Compound & Space group & System & Functional & Remark & Result \\
\hline
InP with 2×10¹⁶ cm⁻³ Mg at +0.5% strain & - & - & VASP (PBEsol) & the next with an even envelope & energy splitting to the next level 19.7 meV \\
AcPdGe & P63/mmc & (20-23) surface & r2SCAN meta-GGA & - & surface formation energy 1.07 J m-2 \\